First-principles data

SnC₆Si in Amm2 / rev-vdW-DF2 (remark: doubtful: the k-mesh, or the interpolation on it, may be too coarse) / R at 589 nm 19.65 % / real refractive index (589 nm) 2.192 / extinction coefficient k at 589 nm 0.850
barium nickel arsenide Ba₂NiAs₂ in I4/mmm / PBEsol+SOC / density of states N(E) averaged over approximately EF ± 0.2 eV 0.937 states/eV per atom / maximum site-projected spin moment 0.584 μB / maximum on-site orbital magnetic moment (absolute value) 0.038 μB
intermetallic PdNi₁₂Ag₃ in P4/mmm / PBEsol+DMFT / long-time d-shell moment in the paramagnet (maximum over sites) 0.412 μB / largest instantaneous d-electron local moment 1.029 μB / quasi-particle mass in units of the bare band mass 2.734
lanthanum(III) telluride in Fddd / PET-OMat-S (machine-learned potential) (remark: without LO-TO splitting) / highest-frequency Γ mode without LO–TO splitting 153 cm-1
intermetallic WMo₈ in I4/mmm / EAM (force field) / volume 15.7 Å³/atom
lead cadmium tin sulfide PbCdSn₄S₆ in P2/m, P = 6 GPa / GGA-PBEsol / volume 21.6 Å³/atom
C6H23N3NiO7Se in P-1, on the lattice of C6H23N3NiO7S / rVV10 / mean distance to the closest neighbouring atom 1.158 Å / avg. NN distance at the Se site (4 neighbors) 1.687 Å
intermetallic Ta₃Mn₈Mg in P3m1 / GGA-PBEsol / E_form -0.19 eV per atom
indium(III) chloride, 2D sheet, at the lattice parameters of InBr₃ / r²SCAN (remark: doubtful) / hole eff. mass (directional harmonic avg.) 5.786 m_0
KO₃Br in P2₁/m / HSE06@PBE / calculated energy band gap 5.74 eV
lanthanum cobalt oxide La₃Co₂O₇ in Cmcm / PBE+U / net magnetization 0.00 μB per atom
intermetallic Hf₅FeAg₄ in P4/mmm / HSE (remark: doubtful: the cell isn't fully relaxed) / volume 19.2 Å³/atom
intermetallic CdSc₂Ni in P4/mmm / PBEsol+DMFT / long-time d-shell moment in the paramagnet (maximum over sites) 0.083 μB / largest instantaneous d-electron local moment 1.019 μB / quasi-particle mass in units of the bare band mass 1.103
manganese hexafluorotitanate in P1̄ / HSE12s / maximum site-projected spin moment 4.472 μB
sulfur in P4₂/mnm, P = 4 GPa / r2SCAN+D3(BJ) (remark: doubtful) / density of states N(E) averaged over approximately EF ± 0.2 eV 0.513 states/eV per atom / ⟨vF⟩ 5.823 10⁵ m/s
Ti₂Fe₂Ir₂SnAl in P4̄m2, -3% uniaxial strain parallel to [110] / SCAN+rVV10 / density of states N(E) averaged over approximately EF ± 0.2 eV 0.215 states/eV per atom / spin polarization near the Fermi level 90.18 % / maximum site-projected spin moment 0.884 μB